Computed values

PET-OMAD-S (machine-learned potential) gives orthorhombic NiPtRu2 (Pmmm) a shear modulus (Hill average) of 140.1 GPa, a Young's modulus (Hill average) of 361.4 GPa, a Poisson's ratio (Hill average) of 0.289, a longitudinal speed of sound in a polycrystal of 5.719 km/s, a transverse speed of sound in a polycrystal of 3.113 km/s and an elastic Debye temperature of 438.7 K.
MACE-MPA-0 (machine-learned potential) predicts that rhombohedral Al3PtLa2 (R-3m) has a bulk modulus of 75 GPa.
DFT-PBEsol gives tetragonal ZnNb2 (I4/mcm) a density of states within about 0.2 eV of the Fermi level of 0.787 states/eV per atom, a shear modulus (Hill average) of 89.03 GPa, a Young's modulus (Hill average) of 228.6 GPa, an elastic constant C11 of 261.2 GPa, an elastic constant C12 of 137.9 GPa and an elastic constant C13 of 130.2 GPa.
HSEsol gives rhombohedral MnTi3Ta2 (R-3m) (remark: without LO-TO splitting) a highest zone-center phonon of 359 cm⁻¹.
DFT-PBEsol gives monoclinic AlGa2 (C2/m) a lattice constant a of 5.009 Å, a lattice constant b of 2.875 Å, a density of 5.393 g/cm³ and a β of the conventional cell of 103.6 °.
MACE-MPA-0 (machine-learned potential) gives monoclinic LuYSi2O7 (C2) a formation energy of -3.43 eV per atom.
PET-OMat-S (machine-learned potential) predicts that orthorhombic GaIn4BSb6 (C222) has a volume of 31.9 Å³ per atom.
DFT-PBEsol gives triclinic PbSnMg2PAs3 (P1) a formation energy of -0.18 eV per atom.